amorphous WO3 slab with a surface OH density of 4.1 per nm², modeling the native oxide on tungsten, reaction O-H* + Ru(C6H6)(chd) → O-Ru(chd)(C6H6·H)* (Ru(C6H6)(chd) = (benzene)(1,3-cyclohexadiene)ruthenium), 1.46 nm² supercell | HSE06-D3(BJ)//r2SCAN+rVV10 (remark: r2SCAN+rVV10 missed its lab check on barriers; a lower path may exist; one patch of a glass that a learned potential made) | activation energy from the adsorbed state: 0.99 eV | energy of the transition state with respect to the separated reactants: 0.07 eV
β-Si3N4(0001), surface coverage 6.0 NH2 nm⁻² and 6.0 NH nm⁻², reaction N-H* + SiH(NMe2)3 → N-Si(NMe2)3* + H2 (first ligand exchange), 1.50 nm² surface cell | rev-vdW-DF2//r2SCAN+rVV10 (remark: r2SCAN+rVV10 missed its lab check on barriers) | activation barrier relative to the adsorbed state: 1.98 eV | ETS − E(separated reactants): 1.46 eV | reverse reaction barrier relative to the adsorbed product state: 1.46 eV
bare amorphous Al2O3 surface, reaction SiMe3(NMe2) → SiC4H12N* + CH3* (SiMe3(NMe2) = (dimethylamino)trimethylsilane), 1.11 nm² supercell | HSE06-D3(BJ)//r2SCAN+rVV10 (remark: r2SCAN+rVV10 missed its lab check on barriers; one patch of a glass that a learned potential made) | activation energy from the adsorbed state: 0.93 eV | energy of the transition state with respect to the separated reactants: -1.05 eV
hydrogen-covered Si(001)-(2×1) surface, apart from the reaction site, with one phosphorus atom in the nearest equivalent top-layer site that has no bond to the reaction site, reaction SiH2Cl2(g) → SiH2Cl* + Cl* (dissociative adsorption) at the two atoms of one dimer (bare Si and bare Si), hydrogen-free phosphorus atom, 2.36 nm² lateral cell | rev-vdW-DF2//r2SCAN+rVV10 (remark: r2SCAN+rVV10 missed its lab check on barriers) | activation barrier relative to the adsorbed state: 0.09 eV | ETS − E(separated reactants): -0.32 eV | reverse reaction barrier: 1.93 eV | effective energy barrier (largest climb from any state to any later state on the path): 0.09 eV
amorphous InGaZnO4 with 6.9 OH per nm², reaction O-Ga(NMe2)2* + H2O → O-Ga(NMe2)(OH)* + HNMe2 (co-reactant's ligand exchange; following O-H* + Ga(NMe2)3 → O-Ga(NMe2)2* + HNMe2; the grafted Ga is bonded to one O and one OH of the surface), 1.16 nm² cell | HSE06-D3(BJ)//r2SCAN+rVV10 (remark: r2SCAN+rVV10 missed its lab check on barriers; a higher saddle may lie on the way; a lower path may exist; one patch of a glass that a learned potential made) | activation barrier relative to the adsorbed state: 0.77 eV | ETS − E(separated reactants): 0.16 eV | reverse reaction barrier relative to the adsorbed product state: 0.50 eV
a-MoO3 with 4.1 OH/nm² (Mo native oxide model), reaction RuO4 → RuO4 (which only trades O with the surface, and is left with no bond to it), 1.46 nm² supercell | optB88-vdW//r2SCAN+rVV10 (remark: r2SCAN+rVV10 missed its lab check on barriers; from a constrained structure, not a true saddle; one patch of a glass that a learned potential made) | activation energy from the adsorbed state: 1.09 eV | energy of the transition state with respect to the separated reactants: 0.54 eV
(001)-(2×1) surface of Si, clean away from the reaction site, reaction SnH2* → SnH* + H* (decomposition of an adsorbed fragment; the group's H moves to a surface Si atom that is two bonds from its site) bridging the two atoms of one dimer (Si and Si), 2.36 nm² surface cell | HSE06-D3(BJ)//r2SCAN+rVV10 (remark: r2SCAN+rVV10 missed its lab check on barriers; the path was followed in a higher electronic state) | activation energy: 0.63 eV | reverse reaction barrier: 1.20 eV
amorphous HfO2 slab (OH density 6.7 nm⁻²) after MoOCl4 → MoOCl3(ads) + Cl(ads), reaction MoOCl3* + H2 → MoHOCl2* + HCl, 1.19 nm² supercell | ωB97M-V//r2SCAN+rVV10 (remark: not checked against measurements; a lower path may exist; one patch of a glass that a learned potential made; the precursor's own reaction is doubtful; the reference surface relaxed to a lower form) | activation energy from the adsorbed state: 1.40 eV | energy of the transition state with respect to the separated reactants: 1.37 eV
bare Co(0001), etch step HF(g) → F (on 3 Co) + H (on 3 Co) (HF breaking its H-F bond), 0.84 nm² cell | rev-vdW-DF2//r2SCAN+rVV10 (remark: not checked against measurements) | activation barrier relative to the adsorbed state: 0.47 eV | ETS − E_separated reactants: 0.32 eV | Ea,rev: 1.19 eV | overall activation barrier (maximum energy increase from any state to a subsequent one): 0.47 eV
silanol-terminated SiO2(101) in the α-cristobalite structure, αOH = 4.9 OH/nm² (single silanols only), reaction Mg-O-H* + HfCl4 → Mg-O-HfCl3* + HCl (next cycle's ligand exchange; following O-H* + MgCp2 → O-Mg(C5H5)* + CpH and then O-Mg(C5H5)* + H2O → O-Mg(OH)* + CpH; the grafted Mg is bonded to two O and one OH of the surface), 1.63 nm² surface cell | RPBE//r2SCAN+rVV10 (remark: r2SCAN+rVV10 missed its lab check on barriers; other bonds change too; the reference surface relaxed to a lower form) | activation barrier relative to the adsorbed state: 0.78 eV | ETS − E(separated reactants): 0.21 eV | reverse reaction barrier relative to the adsorbed product state: 0.30 eV | energetic span of the reaction path, desorption included (largest rise from any state to a later one): 0.78 eV
Cl-terminated Si0.75Ge0.25(001)-(2×1), pseudomorphically strained to Si (−1.0%), reaction H2(g) + Cl* → H* + HCl(g) (exchange with a surface group; the two bonds swap partners) at a surface Si atom, 2.36 nm² surface cell | rev-vdW-DF2//r2SCAN+rVV10 (remark: not checked against measurements; one random arrangement of the alloy) | activation barrier relative to the adsorbed state: 1.94 eV | ETS − E(separated reactants): 1.90 eV | reverse reaction barrier relative to the adsorbed product state: 1.32 eV
hydrogen-passivated (2×1) reconstruction of the silicon (001) surface, outside the reaction site, reaction C2H2(g) → C2H2* (addition to dangling bonds; one C atom bonds to each site) at the two atoms of one dimer (bare Ge and bare Ge), 2.36 nm² surface cell | HSE06-D3(BJ)//r2SCAN+rVV10 (remark: r2SCAN+rVV10 missed its lab check on barriers) | activation barrier relative to the adsorbed state: 0.30 eV | ETS − E(separated reactants): -0.27 eV | reverse reaction barrier: 1.98 eV
clean Si(001)-2×1, with one Sn atom just under the site, reaction Si2H6(g) → Si2H5* + H* (dissociative adsorption) at the two atoms of one dimer (bare Si and bare Si), 2.36 nm² cell | HSE06-D3(BJ)//r2SCAN+rVV10 (remark: r2SCAN+rVV10 missed its lab check on barriers) | activation barrier relative to the adsorbed state: 0.28 eV | ETS − E(separated reactants): -0.53 eV | reverse reaction barrier: 2.06 eV | effective energy barrier (largest climb from any state to any later state on the path): 0.28 eV
(111)-oriented platinum with a clean surface, etch step SF6(g) → 3 F (each on 1 Pt) + SF3 (near the surface, with no covalent bond to it), where the SF3 is held as a cation (SF6 breaking its S-F bond), 1.07 nm² surface cell | r2SCAN+rVV10 (remark: not checked against measurements; a structure isn't fully relaxed; its electronic state is in doubt) | activation barrier relative to the adsorbed state: 1.24 eV | ETS − E_separated reactants: 0.92 eV | Ea,rev: 1.24 eV | overall activation barrier (maximum energy increase from any state to a subsequent one): 1.24 eV
bare Cu(111), reaction C5H7O2* + H2O → Hacac + OH* at a full inhibitor layer of acetylacetone (enol) (bound by Hacac → C5H7O2* + ½ H2; 2.7 per nm²), 1.48 nm² cell | rev-vdW-DF2//r2SCAN+rVV10 (remark: r2SCAN+rVV10 missed its lab check on layers' densities and losses; from a constrained structure, not a true saddle; includes a rearrangement of the surface) | activation energy from the adsorbed state: 0.63 eV
clean (0001) facet of Ru, reaction Si(OH)(OtBu)3 → Si(OH)(OtBu)2* + OtBu* (Si(OH)(OtBu)3 = tris(tert-butoxy)(hydroxy)silane), 1.01 nm² supercell | optB88-vdW//r2SCAN+rVV10 (remark: r2SCAN+rVV10 missed its lab check on barriers; crowded by its periodic images) | activation energy from the adsorbed state: 0.69 eV | energy of the transition state with respect to the separated reactants: -1.01 eV